Calculated properties

A Zn atom (bonded to 4 O; 2.55 Å from the defect) at interstitial H (charge +1; as a hydroxyl; nearest metals Zn at 2.3 Å, Zn at 2.4 Å, Ga at 2.5 Å, Zn at 2.5 Å and Zn at 2.5 Å) in amorphous Ga-Zn-O with Ga:Zn = 1:2 was studied in LAK on r2SCAN geometries (remark: such values missed their lab check; a learned potential made the glass; the sign means little, as η is near 1), where its ⁶⁷Zn NMR quadrupolar coupling parameter C_Q equals 15.7 MHz. A Zn atom (bonded to 4 O; 3.64 Å from the defect) at an O vacancy with one H 2.6 Å away (charge -1; as H on metal; the missing O was bonded to 1 Ga and 2 Zn; the metals nearest to the vacant site are Zn at 1.4 Å, Zn at 1.5 Å, Zn at 1.8 Å, Ga at 2.5 Å and Zn at 2.9 Å) in amorphous Ga-Zn-O with Ga:Zn = 1:5 was studied in LAK on r2SCAN geometries (remark: such values missed their lab check; a learned potential made the glass; it may ionize in a larger cell; metals trap two of the electrons, and in HSE06 such forms are almost never as stable as charge +1), where its ⁶⁷Zn NMR quadrupolar coupling parameter C_Q equals 29.6 MHz.